Computed values

| Crystal | Symmetry | System | Theory | Remark | Substitution energy E_sub [eV] |
|---|---|---|---|---|---|
| ordered Cd0.5Zn0.5O | P-4m2, no. 115 | Al_Zn, 1 of 8 replaced | r2SCAN | doubtful | -3.90 |
| rhombohedral cesium tribromogermanate | R3m, no. 160 | Al_Ge, 1 of 7 replaced | PBE+D3(BJ) | doubtful: it includes the strain energy of another functional's geometry | -0.46 |
| magnesium diselenite | Pbcn, no. 60 | In_Se, 1 of 8 replaced | PBE | doubtful: it includes the strain energy of another functional's geometry | 0.44 |
| Ga2CS | R3m, no. 160 | Sb_S, 1 of 7 replaced | LDA | doubtful: it includes the strain energy of another functional's geometry | 3.07 |
| cubic strontium disilicide | - | Ga_Si, 1 of 16 replaced | PBEsol | doubtful | -0.18 |
| β-Si3N4 | P63/m | S substituting for N (site 1 of 2), 1 in 16 | PBEsol | doubtful: it includes the strain energy of another functional's geometry | 5.54 |
| Y4ZnP4O | P-43m, no. 215 | N_O, 1 of 4 replaced | SevenNet-0+D3(BJ) (machine-learned potential) | - | 3.91 |
| 1T-platinum(IV) selenide | - | Bi_Se, 1-in-18 doping, with +1.6% equibiaxial strain parallel to (0001) | SevenNet-0 (machine-learned potential) | doubtful: it includes the strain energy of another functional's geometry | -0.08 |